DFT results

Q: What does r2SCAN meta-GGA give for the Al–Zn antisite pair in ZnAlPS [R3m] (charge: 0)?
A: The formation energy of a close antisite pair is 0.54 eV.

Task: estimate the r2SCAN meta-GGA result for the F–Ir antisite pair in IrF4 [Fdd2] (charge: 0) (remark: ends as another defect, in which an exchanged atom lies far from the site that it was given).
Answer: formation energy of a close antisite pair 3.75 eV

Task: estimate the r2SCAN meta-GGA result for the Ga–Sn antisite pair in Ba5Ga5Sn [P-6m2] (charge: 0).
Answer: formation energy of a close antisite pair 1.12 eV

Task: estimate the r2SCAN meta-GGA result for Ca and Ta on each other's sites in Ca2Ta2O7 [Fd-3m] (charge: 0).
Answer: formation energy of a close antisite pair 1.29 eV

Task: estimate the r2SCAN meta-GGA result for Al and B on each other's sites in Al7BN8 [Cm] (charge: 0).
Answer: formation energy of a close antisite pair -0.96 eV

Task: estimate the r²SCAN+rVV10 result for Bi and Sr on each other's sites in SrBiCuSe3 [P21/m] (charge: 0).
Answer: formation energy of a close antisite pair 0.56 eV

Task: estimate the r2SCAN meta-GGA result for the Al–Rh antisite pair in Rh2Al9 [P21/c] (charge: 0).
Answer: formation energy of a close antisite pair 2.17 eV

Task: estimate the r²SCAN+U result for the O–Se antisite pair in MnSeO4 [Pnma] (charge: 0).
Answer: formation energy of a close antisite pair 6.80 eV